Mg₂O₄Si [P-3m1, trigonal], C incorporated on the Si sublattice, 1 in 4; DFT (r2SCAN); calculated widest gap near the Fermi level: 5.279 eV; calculated gap between filled and empty levels: 5.279 eV; vs experimental value: undoped Mg2O4Si (forsterite, Pnma): optical gap = 7.5 eV (single crystal, onset of absorption, possibly excitonic, band gap may be higher, optical transmission)
Pt2AgZn2 [P4/mbm], (100) surface, 11.0 Å film; rev-vdW-DF2; calculated band gap: 0.00 eV
BeCN₂ [I-4m2, tetragonal], (100) surface plane, 5.9 Å film; DFT-PBEsol; electron affinity: 2.09 eV
MgZn2-type ScTc₂, Zr incorporated on the Sc sublattice, 1 in 12; DFT (r2SCAN); density of states within about 0.4 eV of the Fermi level: 0.852 states/eV per atom
Ag₂GeMgTe₄ [I-42m, tetragonal], neutral Ge on the Mg site, 32-atom cell, from the pure elements; DFT (r2SCAN); formation energy: 2.56 eV
N₂TaW [P3m1, trigonal], (11-20) surface plane, 4.5 Å film; DFT-PBEsol (remark: doubtful: the cells may differ in a second way, such as a distortion that only some of them made, so their differences needn't come from the stated change); surface energy: 1.59 J/m²
GaNiPd [P4/nmm, tetragonal], Ge incorporated on the Ga sublattice, 1 in 8; hybrid DFT (HSE06); substitution energy: -0.28 eV
Li6AgPdGa4Al6 [P-62m]; hybrid DFT (HSE06); calculated band gap: 0.00 eV
BaCuLaO₄ [I4mm, tetragonal], neutral missing O atom (next to 1 Cu and 1 La), 35-atom cell, from the pure elements; SevenNet-0 (machine-learned potential); formation energy: 1.95 eV
Au₄BaLa [P6/mmm, hexagonal], (11-20) surface plane, 7.1 Å film; hybrid DFT (HSE06) (remark: doubtful: it includes the strain energy of another functional's geometry); surface energy: 0.79 J/m²
Ca₄MgSr, (110) film, about 8 Å thick (on the ordered crystal's own axes); DFT (LDA); calculated band gap: 0.00 eV
Cr2O3 [Immm], (010) surface, 7.7 Å film; SOGGA (remark: not the ground state); electron affinity: 3.77 eV; vs experimental value: Cr2O3 (R-3c): electron affinity = 3.93 eV
Al₄AsGaP₄ [I-4, tetragonal], neutral missing Ga atom, 40-atom cell; OFR2; net spin moment of the cell: 3 μB; largest spin moment on one atom: 0.261 μB
AsGa₃NP [Imm2, orthorhombic], (100) surface plane, 3.7 Å film; DFT-PBEsol; electron affinity: 4.27 eV
CdHg2Zn2Te5 [C2], (100) surface, 20.0 Å film; r2SCAN+D4; calculated band gap: 1.12 eV
GeO₄Si [Cmmm, orthorhombic], Al incorporated on the Si sublattice, 1 in 4; DFT (r2SCAN); calculated widest gap near the Fermi level: 3.740 eV; calculated gap between filled and empty levels: 0.000 eV